## TiMn2NiO6 (space group R-3)
r2SCAN+U results
density: 5.10 g/cm³
energy above competing phases: 25 meV/atom

## Th5La2Na2 (space group P-3m1)
r2SCAN+rVV10 results
density: 8.27 g/cm³
energy above competing phases: 22 meV/atom
cohesive energy: 4.70 eV/atom
states at Fermi level: 1.06 per eV per atom

## MnRu3Ga4 (space group Im-3m)
DFT (r2SCAN) results
density: 9.73 g/cm³
cohesive energy: 4.53 eV/atom
states at Fermi level: 0.295 per eV per atom

## InBiS2 (space group P2_1/m)
r2SCAN+rVV10 results
density: 6.10 g/cm³
energy above competing phases: 23 meV/atom
cohesive energy: 3.39 eV/atom
states at Fermi level: 0.01 per eV per atom

## Pa2PrO6 (space group P-3m1)
DFT (r2SCAN) results
density: 9.28 g/cm³
energy above competing phases: -2 meV/atom
states at Fermi level: 0.26 per eV per atom

## Mo2TcSi (space group P42/mmc)
r2SCAN+rVV10 results
density: 9.28 g/cm³
energy above competing phases: 44 meV/atom
cohesive energy: 6.14 eV/atom
states at Fermi level: 0.55 per eV per atom

## FeB3 (space group P-1), non-spin-polarized
DFT (r2SCAN) results
density: 4.97 g/cm³
cohesive energy: 5.90 eV/atom
states at Fermi level: 0.246 per eV per atom

## Cs4Fe5Ge7O24 (space group P-1)
r2SCAN+U results
density: 3.94 g/cm³
energy above competing phases: 28 meV/atom

## LiLaOTe (space group P4/nmm)
r2SCAN+rVV10 results
density: 5.62 g/cm³
energy above competing phases: -2 meV/atom
cohesive energy: 5.33 eV/atom

## Ir6Li6Na2As7 (space group P-6)
r2SCAN+rVV10 results
density: 8.94 g/cm³
energy above competing phases: 110 meV/atom
cohesive energy: 4.21 eV/atom
states at Fermi level: 0.37 per eV per atom

## WPF5 (space group P-1)
DFT (r2SCAN) results
density: 4.24 g/cm³
energy above competing phases: 201 meV/atom
cohesive energy: 4.50 eV/atom

## AuIn2 (space group Fm-3m)
DFT (r2SCAN) results
density: 9.99 g/cm³
energy above competing phases: -60 meV/atom
cohesive energy: 3.05 eV/atom
states at Fermi level: 0.33 per eV per atom
measured: density = 10.3 g/cm³

## Ag2CuNa2KAs2 (space group C2/m)
DFT (r2SCAN) results
density: 4.67 g/cm³
energy above competing phases: -10 meV/atom
cohesive energy: 2.71 eV/atom

## TaAu3S4 (space group P-43m)
DFT (r2SCAN) results
density: 7.14 g/cm³
energy above competing phases: 133 meV/atom
cohesive energy: 4.15 eV/atom

## Bi2NiSm5 (space group Pbam)
DFT (r2SCAN) results
density: 8.73 g/cm³
energy above competing phases: -4 meV/atom
states at Fermi level: 0.80 per eV per atom

## K4Mo14N21 (space group P-6)
DFT (r2SCAN) results
density: 6.13 g/cm³
energy above competing phases: 49 meV/atom
cohesive energy: 5.21 eV/atom
states at Fermi level: 0.32 per eV per atom

## YMnFeO4 (space group Pnma)
DFT (r2SCAN) results
density: 4.83 g/cm³
energy above competing phases: 44 meV/atom
cohesive energy: 5.87 eV/atom

## CuNi16IrO18 (space group P312)
r2SCAN+U results
density: 7.35 g/cm³
energy above competing phases: 77 meV/atom

## Hf3BiSi3BO16 (space group P-4m2)
r2SCAN+rVV10 results
density: 7.19 g/cm³
energy above competing phases: 68 meV/atom
cohesive energy: 6.69 eV/atom

## TiLaSbO6 (space group P-1)
DFT (r2SCAN) results
density: 5.48 g/cm³
cohesive energy: 5.97 eV/atom

## MgHgIn4Se8 (space group R3m)
r2SCAN+rVV10 results
density: 6.00 g/cm³
energy above competing phases: 14 meV/atom
cohesive energy: 3.22 eV/atom

## HgBi2O2S2 (space group P-4m2)
DFT (r2SCAN) results
density: 8.69 g/cm³
energy above competing phases: 16 meV/atom
cohesive energy: 3.18 eV/atom

## LaAl2N3 (space group Cmc21)
DFT (r2SCAN) results
density: 4.93 g/cm³
energy above competing phases: 44 meV/atom
cohesive energy: 5.81 eV/atom

## Bi2PdO4 (space group P4/ncc)
DFT (r2SCAN) results
density: 8.77 g/cm³
energy above competing phases: -15 meV/atom
cohesive energy: 3.96 eV/atom
measured: density = 8.93 g/cm³ (tetragonal, Bi2CuO4 type, X-ray density, X-ray diffraction)